We ran harmonic transition-state theory on optB88-vdW//rev-vdW-DF2 on the decomposition of adsorbed SiH<sub>3</sub>N(C(CH<sub>3</sub>)(NCH(CH<sub>3</sub>)<sub>2</sub>))(CH(CH<sub>3</sub>)<sub>2</sub>) to adsorbed N,N'-diisopropylacetamidinate and adsorbed SiH<sub>3</sub> on the Ni termination of δ-Ni<sub>2</sub>Si(100) (indexed with b < a < c) (iPr-amd: N,N'-diisopropylacetamidinate) (remark: the same calculation in rev-vdW-DF2 missed its lab check on barriers; a lower, chelated state may have been missed; it probably has a faster way to split) and found that its log10(k<sub>1</sub>/s⁻¹), forward step, T = 200 °C is 1.0, its log10(k<sub>1</sub>/s⁻¹), forward step, T = 300 °C is 3.0 and its log10(k<sub>1</sub>/s⁻¹), forward step, T = 400 °C is 4.4.
When N<sub>2</sub>H<sub>4</sub>* → 2 NH<sub>2</sub>* on acac-precovered Ir(111) (1.9 acac/nm²) (1.61 nm² cell, acac: acetylacetonate) is calculated with harmonic transition-state theory on r²SCAN+rVV10//rev-vdW-DF2 (remark: the same calculation in rev-vdW-DF2 missed its lab check on clean surfaces' barriers), the log10(k<sub>1</sub>/s⁻¹), forward step, T = 200 °C is 10.1, the log10(k<sub>1</sub>/s⁻¹), forward step, T = 300 °C is 10.4, the log10(k<sub>1</sub>/s⁻¹), forward step, T = 400 °C is 10.7 and the common logarithm of the rate constant of the back reaction in s⁻¹ per site, at 300 °C and unit coverages is 1.5.
We ran harmonic transition-state theory on r²SCAN+rVV10//rev-vdW-DF2 on the reaction CH3CH2OH* → CH3CHOH* + H* on Mo(110) precovered with 8.9 Cl per nm² (1.12 nm² cell) (remark: the same calculation in rev-vdW-DF2 missed its lab check on clean surfaces' barriers; the layer rearranges into a higher form than its reference, and a lower one may exist; only an estimate, as no saddle converged) and found that its log10(k<sub>1</sub>/s⁻¹), forward step, T = 200 °C is -2.9, its log10(k<sub>1</sub>/s⁻¹), forward step, T = 300 °C is -0.4, its log10(k<sub>1</sub>/s⁻¹), forward step, T = 400 °C is 1.4 and its log₁₀ of the reaction probability per gas-surface collision at 300 °C, without blocking by the layer is -13.3.
We ran harmonic transition-state theory on optB88-vdW//rev-vdW-DF2 on Co(0001): Co(CH<sub>3</sub>N(CH<sub>3</sub>)CH<sub>2</sub>CHN(CH<sub>3</sub>)CH<sub>3</sub>)Cl<sub>2</sub>* -> CoCl<sub>2</sub>* + CH<sub>3</sub>N(CH<sub>3</sub>)CH<sub>2</sub>CHN(CH<sub>3</sub>)CH<sub>3</sub>* (remark: the same calculation in rev-vdW-DF2 missed its lab check on barriers) and found that its log10(k<sub>1</sub>/s⁻¹), forward step, T = 200 °C is 11.7, its log10(k<sub>1</sub>/s⁻¹), forward step, T = 300 °C is 11.9 and its log10(k<sub>1</sub>/s⁻¹), forward step, T = 400 °C is 12.0.
We ran harmonic transition-state theory on RPBE//rev-vdW-DF2 on the reaction Al(CH3)I* → Al(CH3)* + I* on Al/Cu-terminated θ-CuAl2(101) and found that its log10(k<sub>1</sub>/s⁻¹), forward step, T = 200 °C is 10.0, its log10(k<sub>1</sub>/s⁻¹), forward step, T = 300 °C is 10.4, its log10(k<sub>1</sub>/s⁻¹), forward step, T = 400 °C is 10.8 and its common logarithm of the rate constant of the back reaction in s⁻¹ per site, at 300 °C and unit coverages is 8.5.
We ran harmonic transition-state theory on optB88-vdW//rev-vdW-DF2 on the reaction Ru(cyclo[CH2CHCHCHCHCH])* → Ru* + cyclo[CH2CHCHCHCHCH]* on Ru(0001) precovered with 3.9 CO per nm² (supercell area of 1.02 nm²) (remark: the same calculation in rev-vdW-DF2 missed its lab check on clean surfaces' barriers; DFT didn't follow the whole path) and found that its log10(k<sub>1</sub>/s⁻¹), forward step, T = 200 °C is 2.7, its log10(k<sub>1</sub>/s⁻¹), forward step, T = 300 °C is 4.2, its log10(k<sub>1</sub>/s⁻¹), forward step, T = 400 °C is 5.3 and its common logarithm of the rate constant of the back reaction in s⁻¹ per site, at 300 °C and unit coverages is 1.7.
When the reaction Rh(hfac)(CO)2* → Rh(CO)2* + hfac* on Rh(111) precovered with 11.4 Al per nm² (1.57 nm² cell, hfac: hexafluoroacetylacetonate) is calculated with harmonic transition-state theory on RPBE//rev-vdW-DF2 (remark: the surface itself rearranges; it may split as it lands; the layer has a lower arrangement that the search missed; the search may have missed a lower arrangement of the layer; may be too fast, as any rise to the separated fragments isn't counted), the log10(k<sub>1</sub>/s⁻¹), forward step, T = 200 °C is 8.9, the log10(k<sub>1</sub>/s⁻¹), forward step, T = 300 °C is 9.6 and the log10(k<sub>1</sub>/s⁻¹), forward step, T = 400 °C is 10.2.
When the SiH<sub>3</sub>N(CH<sub>3</sub>)<sub>2</sub>* → N(CH<sub>3</sub>)<sub>2</sub>* + SiH<sub>3</sub>* step on Si-terminated C54 TiSi<sub>2</sub>(111) at a pre-coverage of 8.8 Si nm⁻² (supercell area of 1.36 nm²) is calculated with harmonic transition-state theory on r²SCAN+rVV10//rev-vdW-DF2 (remark: the same calculation in rev-vdW-DF2 missed its lab check on clean surfaces' barriers), the log10(k<sub>1</sub>/s⁻¹), forward step, T = 200 °C is 5.8, the log10(k<sub>1</sub>/s⁻¹), forward step, T = 300 °C is 6.9, the log10(k<sub>1</sub>/s⁻¹), forward step, T = 400 °C is 7.7, the common logarithm of the rate constant of the back reaction in s⁻¹ per site, at 300 °C and unit coverages is 2.3 and the log10 γ at 300 °C, γ = reaction probability per gas-surface collision is -3.0.